First-principles data

When a Ga atom (bonded to 4 O; 3.95 Å from the defect) at an O vacancy (charge 0; the missing O was bonded to 2 In, 1 Ga and 1 Zn; nearest metals Ga at 1.4 Å, In at 2.0 Å, Zn at 2.5 Å, In at 2.7 Å and Zn at 3.2 Å) in a-InGaZnO4 is calculated with r2SCAN (remark: such values missed their lab check; a learned potential made the glass), the ⁷¹Ga NMR quadrupolar coupling parameter C_Q is 9.9 MHz and the quadrupole asymmetry parameter η is 0.26.

When a Ga atom (bonded to 5 O; to 4 O without the defect; 2.80 Å from the defect) at interstitial H (charge +1; as a hydroxyl; nearest metals Ga at 2.4 Å, Ga at 2.5 Å, Ga at 2.5 Å, Ga at 2.7 Å and Ga at 2.8 Å) in a-Ga2O3 is calculated with r2SCAN (remark: such values missed their lab check; a learned potential made the glass; the sign means little, as η is near 1), the ⁷¹Ga NMR quadrupolar coupling parameter C_Q is 12.9 MHz and the quadrupole asymmetry parameter η is 0.90.